Si(100)-(2×1) with two Br atoms per dimer, one at each end, surface Si atom (bonded to 3 Si, and to C of the adsorbate; 2.0 Å below the adsorbate-free surface's top heavy atom) beside reacted InMe3 (split into C2H6BrIn (with Br from the slab, with no bond to the surface) and CH3 (on Si)), surface coverage 0.85 nm⁻²
functional: r2SCAN ΔSCF on r2SCAN+rVV10 geometries
remark: its lab check passed, but had no case like this; other products may be lower
Si 2p3/2 binding energy (referenced to the vacuum level of the adsorbate-free surface, calibrated to one measured line): 104.75 eV
Si 2p3/2 chemical shift referenced to the substrate's own Si 2p3/2 line: 0.06 eV
initial-state term of ΔE$_{B}$(Si 2p3/2) relative to the substrate line: -0.17 eV
final-state term of ΔE$_{B}$(Si 2p3/2) relative to the substrate peak: 0.23 eV

($\bar{1}$11) surface of HfF$_{4}$, ligand transfer F* + Si(CH3)4 → CH3* + SiF(CH3)3, which hands CH3 to a top Hf atom (originally bonded to 6 F), 1.78 nm² surface cell
functional: r2SCAN+rVV10
transition-state Bader charge of the reacting Hf atom: 2.82 e
transition-state Bader charge of the reacting F atom: -0.81 e
transition-state Bader charge of the reacting Si atom: 2.89 e
transition-state Bader charge of the reacting C atom: -0.60 e

a-Ga$_{2}$O$_{3}$ containing one V_O, structure 2, 180 atoms per cell
functional: DD-PBE0 + transition-state theory with r2SCAN prefactors
remark: a learned potential made the glass; not checked against measurements; the highest saddle's energy is only estimated
log10 of the defect diffusion coefficient in cm²/s at 100 °C, with the Fermi level at the CBM and trapping at charge 0: -49.1

gaseous HfCpF, name: (cyclopentadienyl)fluorohafnium
functional: binary-encounter-Bethe (BEB) theory on G0W0 levels//ωB97X-D3(BJ)
remark: not checked against measurements; spin-contaminated
total electron ionization (EI) cross-section maximum: 18.2 Å²
electron energy E$_{max}$ at peak ionization cross section: 71 eV

reaction SiH3CH3* → CH3* + SiH3* on Si-terminated IrSi(011) (axes b < a < c) precovered with 7.6 Si per nm², surface cell area 1.57 nm²
functional: RPBE//rev-vdW-DF2
remark: the surface itself rearranges
reverse activation barrier from the separately adsorbed products: 2.50 eV
apparent activation energy relative to the gas-phase reactant: 1.85 eV

uncovered (110) face of molybdenum, band of the symmetric C-H stretch of CH3 bonded to C (2 modes per cell) at the reacting site after the step SiH3(NiPr2) → SiH3* + NiPr2*, cell area 1.1 nm²
functional: rev-vdW-DF2
remark: the product may have lower forms
average bond length for the stretching mode: 1.102 Å

bare anatase-phase TiO$_{2}$ (101) substrate, intact adsorbed SiH2I2, surface coverage 0.86 nm⁻²
functional: r2SCAN on r2SCAN+rVV10 geometries
remark: at best metastable, as a reacted form is lower
vacuum level with the adsorbate relative to that of the adsorbate-free surface: -0.60 eV

tantalum diboride (P6/mmm), germanium diffusing by the vacancy mechanism, Ta-site substitutional–vacancy pair, vacancy also on the Ta site
functional: DFT (r2SCAN)
net atomic charge of Ge from Bader analysis, lowest-energy state: 0.66 e
local magnetic moment on Ge in the most stable configuration: 0 μB
defect relaxation volume in the ground state: -0.7 Å3
minimum Ge-B distance in the ground state: 2.18 Å

zinc-blende indium phosphide (F$\bar{4}$3m), gallium substitutional on phosphorus, charge 0, spin 1, about C3v symmetry, nucleus: P with 4 In at 2.56 to 2.57 Å, 4.18 Å from the atom with the most spin, mean of 6 alike
functional: r2SCAN on HSE06 geometries
remark: the ground state is unsure
spin density integrated over the atom's Voronoi cell: 0.074 electrons

gas-phase ion-pair formation e⁻ + TiH(NHMe)3 → TiH(NHMe)2⁻ + NHMe⁺ (rearranged) + e⁻
functional: CCSD(T)//ωB97X-D3(BJ)
remark: not checked against measurements
thermochemical onset at 0 K: 9.69 eV

N$_{2}$H$_{4}$ adsorbed on single-layer WS$_{2}$ without a substrate, not dissociated, surface concentration 0.72E14 cm-2
functional: r2SCAN+rVV10
remark: not checked against measurements
binding energy to the surface (negative if bound): -0.27 eV

monoclinic ZrO2 (P21/c), Co on Zr's site, charge 0, spin 5/2, about C1 symmetry, nucleus: O with 1 Co at 2.07 Å and 3 Zr at 2.16 to 2.28 Å, 2.07 Å from the atom with the most spin
functional: hybrid DFT (HSE06)
isotropic part of the ¹⁷O hyperfine tensor: -9.19 MHz
axial component of the ¹⁷O hyperfine tensor, (A∥ − A$_{iso}$)/2: -3.19 MHz
¹⁷O C$_{Q}$: -1.58 MHz
η: 0.39
spin density integrated over the atom's Voronoi cell: 0.119 electrons
s contribution to the site's PAW-sphere spin magnetisation: 0.006 electrons

a-InGaZnO (In:Ga:Zn = 2:1:2), In atom (neighbours O at 2.10, 2.10, 2.12 and 2.13 Å; nearest metal Zn at 2.77 Å; 2.32 Å from the defect) with the most spin in its sphere at an O vacancy holding one H (charge 0; as H on metal; the missing O was bonded to 2 In and 1 Zn; nearest metals Zn at 1.8 Å, In at 2.2 Å, In at 2.3 Å, Zn at 2.9 Å and Ga at 3.5 Å)
functional: LAK on r2SCAN geometries
remark: not checked against measurements; a learned potential made the glass; it may ionize in a larger cell; the isotropic part lacks core polarization; this form is never the stable one in HSE06
a$_{iso}$(¹¹⁵In): 2239 MHz
principal value of A(¹¹⁵In) with the smallest magnitude: 2166 MHz
intermediate-magnitude principal value of the ¹¹⁵In hyperfine tensor: 2171 MHz
principal ¹¹⁵In hyperfine coupling constant of greatest magnitude: 2381 MHz

(01$\bar{1}$2) surface of InF$_{3}$, reaction In* + 3 F* + 3 CF3COOH(g) → In vacancy + In(CF3COO)3(g) + 3 HF(g) at a top In atom (originally bonded to 6 F), 1.17 nm² surface cell
functional: rev-vdW-DF2//r2SCAN+rVV10
remark: r2SCAN+rVV10 missed its lab check on which materials etch
net reaction energy per atom removed: 3.14 eV

Fe-doped layered hexagonal AlN (16.7% of cation sites, layers held flat), cell and ions relaxed to zero stress, single Al$_{40}$Fe$_{8}$N$_{48}$ SQS cell
functional: DFT-PBEsol
remark: not checked against measurements; an electronic state is unsure
lattice parameter a: 3.328 Å
unit-cell edge c: 4.109 Å

gaseous Hf(SiH3)4, name: tetrakis(silyl)hafnium
functional: G0W0@ωB97X-D3(BJ)//ωB97X-D3(BJ)
remark: not checked against measurements
binding energy of occupied level 1, counted from the highest, with levels of like energy grouped: 9.3 eV
binding energy of occupied level 2, counted from the highest, with levels of like energy grouped: 11.2 eV
binding energy of occupied level 3, counted from the highest, with levels of like energy grouped: 12.5 eV
binding energy of occupied level 4, counted from the highest, with levels of like energy grouped: 17.6 eV